DFT results

tetragonal Ir4MgLa2Ge3 in P-4m2 by DFT-r2SCAN => mean La Bader volume 20.4 Å^3, mean Mg Bader volume 5.6 Å^3, mean Ir Bader volume 24.0 Å^3, mean Ge Bader volume 15.6 Å^3
monoclinic IrSnGaS2 in Cm by DFT-r2SCAN => mean Ga Bader volume 14.4 Å^3, mean Sn Bader volume 19.2 Å^3, mean Ir Bader volume 21.1 Å^3, mean S Bader volume 22.5 Å^3
orthorhombic Zn2CuSc3 in Cmmm by DFT-r2SCAN => mean Sc Bader volume 12.0 Å^3, mean Cu Bader volume 23.8 Å^3, mean Zn Bader volume 23.9 Å^3
CdBr2·2H2O in C2/m by r²SCAN+rVV10 => mean Cd Bader volume 15.8 Å^3, mean O Bader volume 19.5 Å^3, mean H Bader volume 2.4 Å^3, mean Br Bader volume 36.7 Å^3